| Crystal | Symmetry | Method | Result |
|---|---|---|---|
| ordered Hf<sub>0.125</sub>Zr<sub>0.125</sub>Ti<sub>0.75</sub>O<sub>2</sub> | #47 | TPSS | reciprocal of the direction-averaged inverse hole effective mass 2.276 mₑ |
| Tl2ScAlF8 | I4/mmm | r2SCAN | reciprocal of the direction-averaged inverse hole effective mass 1.503 mₑ |
| Y4Hf2TiSnO14 | C2/m | LDA | reciprocal of the direction-averaged inverse hole effective mass 1.075 mₑ |
| ordered CdSe<sub>0.75</sub>S<sub>0.25</sub> | #215 | r2SCAN | reciprocal of the direction-averaged inverse hole effective mass 0.255 mₑ; G<sub>Hill</sub> 15.64 GPa; aggregate Young's modulus Y (VRH) 42.77 GPa; excess enthalpy over a mechanical mixture of F-43m CdSe and F-43m CdS 4.114 meV per atom; VRH Poisson's ratio 0.367; longitudinal wave speed c<sub>L</sub> in a polycrystal 3.741 km/s |